DFT results

VASP (LDA) run on recoiling aluminum atom in −1%-strained InP finished: displacement threshold = 8.71 eV, barrier against return = 0.647 eV, pair's relaxation volume = -8.44 Å³
PBEsol Born-Oppenheimer dynamics run on Al knocked out of Si finished: displacement threshold = 8.33 eV
Our DFT code (PBE, frozen lattice) run on recoiling cadmium atom in −2.5%-strained GaP finished: displacement threshold = 10.4 eV, least electron energy that displaces = 387 keV, energy of the Frenkel pair = 7.38 eV, barrier against return = 3.05 eV
VASP (LDA) run on Tl knocked out of GaSb at +1% strain finished: displacement threshold = 7.92 eV, least electron energy that displaces = 497 keV, barrier against return = 0.472 eV, pair's relaxation volume = -7.77 Å³